{"compound": "otherwise H-covered Si(110)", "system": "reaction Al(CH3)3(g) → Al(CH3)2* + CH3* (dissociative adsorption) at two bonded surface atoms (bare Si and bare Si), 1.25 nm² cell", "method": "HSE06-D3(BJ)//r2SCAN+rVV10 with a ωB97M-V cluster correction", "remark": "not checked against measurements", "binding energy before reaction (negative if bound) [eV]": -0.83, "product energy referenced to the separated reactants [eV]": -2.68}